Calculated properties

Q: What does LDA on r2SCAN+rVV10 geometries give for a free-standing (100) slab of monoclinic (P21/c) ZrO₂ with 6 cation layers (with 2 NH3 taken up on each face per 28 Å² cell) (remark: not checked against measurements)?
A: The surface energy γ (mean of both faces, relative to the crystal and free NH3 at 0 K) is 0.1 J/m², the energy measured from the monoclinic (P21/c) bulk and a reservoir of free NH₃ at 0 K is 21.3 meV per cation and the average adsorption energy E_ads per NH₃ molecule, referenced to the clean slab (negative if favourable) is -1.507 eV.

Task: estimate the r2SCAN+rVV10 result for a free-standing (110) slab of monoclinic (P21/c) Hf₀.₅Zr₀.₅O₂ with 7 cation layers (Hf and Zr in alternate planes, bare) (remark: not checked against measurements).
Answer: surface energy γ (mean of both faces) 2.0 J/m², total energy relative to the bulk m-phase (P21/c) 671.9 meV per cation, ΔE_bulk of the parent phase relative to the m-phase (P21/c) 0.4 meV per cation and magnitude of the vacuum-level offset between the two faces 0.14 eV

Task: estimate the LDA on r2SCAN+rVV10 geometries result for a free-standing (111) film of 5 cation layers cut from non-polar orthorhombic (Pbcn) HfO2 (indexed on a 4.9 × 5.7 × 5.2 Å cell, at +3% biaxial strain, bare) (remark: not checked against measurements).
Answer: surface energy γ (mean of both faces, relative to the equally strained crystal) 1.5 J/m², energy with respect to strain-free monoclinic bulk (P21/c) 772.1 meV per cation, parent-crystal energy at the film's strain, referenced to the bulk monoclinic P21/c phase at zero strain 282.4 meV per cation and magnitude of the vacuum-level offset between the two faces 0.00 eV